First-principles data

CaIn [No. 139], r2SCAN-relaxed structure | r2SCAN + Boltzmann transport with a constant mean free path (remark: this method missed its lab check; so anisotropic that a polycrystal's value can lie far from the mean) | apparent carrier density from the size of the mean Hall coefficient at 295 K 2.15 ×10²² cm⁻³ | Hall mobility at 295 K per nm of mean free path 1.41 cm²/(V s)
SrHgPb [P63mc], r2SCAN structure | r2SCAN + Boltzmann transport with a constant mean free path (remark: this method missed its lab check) | apparent carrier density from the size of the mean Hall coefficient at 295 K 0.0818 ×10²² cm⁻³ | Hall mobility at 295 K per nm of mean free path 8.71 cm²/(V s)
beta′-AuZn, r2SCAN-relaxed structure | r2SCAN + Boltzmann transport with a constant mean free path (remark: this method missed its lab check; the lattice has imaginary phonons at 295 K in one or more functionals) | apparent carrier density from the size of the mean Hall coefficient at 295 K 14.6 ×10²² cm⁻³ | Hall mobility at 295 K per nm of mean free path 0.516 cm²/(V s)
Hf$_3$Nb$_2$Ga$_3$ [No. 193], r2SCAN-relaxed structure | r2SCAN with spin–orbit coupling + Boltzmann transport with a constant mean free path (remark: the same calculation in r2SCAN missed its lab check) | apparent carrier density from the size of the mean Hall coefficient at 295 K 0.808 ×10²² cm⁻³ | Hall mobility at 295 K per nm of mean free path 2.45 cm²/(V s)
ZrCd [No. 129], r2SCAN-relaxed structure | r2SCAN + Boltzmann transport with a constant mean free path (remark: this method missed its lab check) | apparent carrier density from the size of the mean Hall coefficient at 295 K 2.39 ×10²² cm⁻³ | Hall mobility at 295 K per nm of mean free path 1.96 cm²/(V s)